Calculated properties

1. clean InN(000-1)-2×2 with In adatoms, reaction N2H4(g) → NH2* + NH2* (dissociative adsorption; NH2 goes to the In adatom and NH2 to the N rest atom) at an adatom and the nearest rest atom (bare In and bare N), 1.30 nm² cell: rev-vdW-DF2//r2SCAN+rVV10 (remark: not checked against measurements) precursor-state adsorption energy before reaction (negative = bound) -1.30 eV, energy of the product relative to the separated reactants -2.13 eV
2. monoclinic HfO$_2$ [P2$_1$/c], pair made of a tungsten dopant on a hafnium site and a silicon dopant on a hafnium site (W$_{Hf}$–Si$_{Hf}$), spin-polarized, total moment 1 μB at charge state +1 and 2 μB at charge state 0, not the lowest-energy structure but a metastable one at charge state +1: DD-r2SCAN (remark: the carrier changes its orbital on the way; the host also self-traps holes; such barriers missed their lab check, and real ones can be far lower) Marcus barrier for hole capture in charge state 0 1.91 eV
3. amorphous-phase Ga$_2$O$_3$, Ga atom (bonded to 4 O; 3.09 Å from the defect) at an O vacancy (charge 0; the missing O was bonded to 3 Ga; nearest metals Ga at 1.6 Å, Ga at 1.8 Å, Ga at 2.1 Å, Ga at 3.1 Å and Ga at 3.3 Å): HSE06 on r2SCAN geometries (remark: such values missed their lab check; a learned potential made the glass) C_Q(⁷¹Ga) 18.5 MHz
4. SiI$_3$OC(CH$_3$)(CHC(CH$_3$)(O))* → SiI$_2$OC(CH$_3$)(CHC(CH$_3$)(O))* + I* on Co/Si-terminated CoSi$_2$(110): harmonic transition-state theory on r2SCAN+rVV10//rev-vdW-DF2 (remark: the same calculation in rev-vdW-DF2 missed its lab check on barriers; the saddle has no imaginary mode on a rigid slab) log10 of the site-normalized backward rate constant in s⁻¹ at unit coverages, 300 °C -5.4, base-10 logarithm of the reactive sticking coefficient at 300 °C 0.0
5. 4H-SiC(000$\bar{1}$) surface with every top C atom bearing one H, once 2.0 H/nm² have been adsorbed, removal of one surface atom as SiH(g), 0.98 nm² surface cell: HSE06//r2SCAN+rVV10 (remark: not checked against measurements; a rebuilt layer, which a real surface needn't reach; an upper bound; on the hexagonally stacked one of this polytype's two terraces) removal energy of the most easily removed site found, with surface species providing any ligands 9.20 eV
6. near-interface O vacancy in Al$_2$SiO$_5$/GaN(0001), 4.8 Å into amorphous Al$_2$SiO$_5$ from interface 2 (N face, (000$\bar{1}$), of GaN), site bonded to 3 Al: HISS (remark: one site in one model; one charge is only metastable; includes a wider rearrangement of the stack; not converged with the cell's size; a lower structure may be missing; the same calculation in HSE06 missed its lab check) thermodynamic charge-state transition energy (+2/+1) from the valence band top of GaN 5.41 eV, thermodynamic charge-state transition energy (+2/0) from the valence band top of GaN 4.45 eV
7. monoclinic O$_2$Zr [P2$_1$/c], pair made of a tantalum dopant on a zirconium site and a chlorine dopant on an oxygen site (Ta$_{Zr}$–Cl$_{O}$), charge +1, spin 1/2, on the O site with 3 Zr at a mean 2.09 Å, about C1 symmetry, nucleus: Zr with 7 O at 2.05 to 2.26 Å, 3.49 Å from the atom with the most spin: HSE06 spin-up minus spin-down electron count in the atom's Voronoi cell 0.008 electrons, atomic s spin population ρ$_s$ (PAW sphere) 0.002 electrons, integrated d spin density inside the atomic PAW sphere 0.006 electrons
8. reaction of Zr(OH)$_3$(OZrF$_2$(OH)) with HF in water to yield ZrF$_3$(OH) and Zr(OH)$_4$, 1 M undissociated species in pure water, implicit solvent only: ωB97M-V/C-PCM//B3LYP-D4 (remark: checked against only a few measurements) Gibbs free energy of reaction at 25 °C -42.5 kJ mol⁻¹
9. α-cristobalite SiO$_2$(101) with a single-silanol density of 4.9 nm⁻², band of the Si-O stretch of OH bonded to Si (mixed with the motion of the slab's own bonds; the higher in wavenumber of 2 such; 3 modes per cell) at the reacting site before the step O-Hf(C5H5)2Cl* + H2O → O-Hf(C5H5)2(OH)* + HCl (earlier: HfCp2Cl2 binds at O-H and loses Cl as HCl), cell area 1.6 nm²: PBEsol (remark: not checked against measurements; rough, from few k-points) per-cell infrared absorption intensity summed over x and y in the surface plane 290 km/mol
10. H_i in a-Ga-Sn-Zn-O (Ga:Sn:Zn = 1:2:4), total charge +1, hydroxyl O with neighbours Zn (1.97 Å) and Sn (2.07 Å), 1.87 Å between H and the next O: r2SCAN (remark: a learned potential made the glass; this method's wavenumbers just missed their lab check) ν_O-H (harmonic) 3519 cm⁻¹, length of the O–H bond 0.975 angstrom, QTAIM charge of H 0.61 e
11. vitreous Nb$_2$O$_5$, reaction Nb-O + CH3OH → Nb-OCH3 + H-O of one molecule with one Nb-O bond, for one 3.39 Å Nb–O bond chosen for its low-energy transition state, attacked Nb coordinated by 5 O, leaving O by 2 Nb, Nb–O–Nb angles 113° and 134° to that bond: PBE0-D3(BJ) on r2SCAN+rVV10 geometries (remark: barely checked against measurements; a learned potential made the glass; other bonds change too; probably about 0.2 eV too low, to judge by coupled cluster on molecules; the search is unsure in glasses with a metal; the attacked bond doesn't fully break) barrier to reaction from the molecule's energetically most favourable state beside the bond 0.22 eV
12. amorphous In-Ga oxide (In:Ga = 3:1), O atom (of a hydroxyl; neighbours Ga at 2.00 Å (which has 6 O), In at 2.14 Å (6 O); H at 0.979 Å; 0.98 Å from the defect) at interstitial H (charge +1; as a hydroxyl; nearest metals Ga at 2.5 Å, In at 2.5 Å, Ga at 2.7 Å, In at 2.7 Å and Ga at 3.0 Å), 1 eV broadening, energy scale calibrated to ZnO's measured peak: LAK with a full core hole on r2SCAN geometries (remark: not checked against measurements; a learned potential made the glass; includes a lasting rearrangement of the glass) O K-edge XANES peak height (absolute cross section, peak 1 of 2) 1.33 Mb, cross section at the 2nd of 2 maxima in the O K-edge NEXAFS 1.21 Mb